formula & case & functional & remark & surface relaxation of the metal-layer spacing d_1,2 compared with the bulk crystal (first layer outermost, mean of both surfaces) [%] & surface relaxation of the metal-layer spacing d_2,3 compared with the bulk crystal (first layer outermost, mean of both surfaces) [%] & surface relaxation of the metal-layer spacing d_3,4 compared with the bulk crystal (first layer outermost, mean of both surfaces) [%] & surface relaxation of the metal-layer spacing d_4,5 compared with the bulk crystal (first layer outermost, mean of both surfaces) [%] & surface relaxation of the metal-layer spacing d_5,6 compared with the bulk crystal (first layer outermost, mean of both surfaces) [%] & surface relaxation of the metal-layer spacing d_6,7 compared with the bulk crystal (first layer outermost, mean of both surfaces) [%] \\
\hline
a free-standing (101) film of 12 cation layers cut from non-polar orthorhombic (Pbcn) HfO2 & indexed on a 4.9 × 5.7 × 5.2 Å cell, bare & r2SCAN+rVV10 & this method missed its lab check & -33.3 & 17.7 & -6.5 & 3.7 & -2.1 & 1.9 \\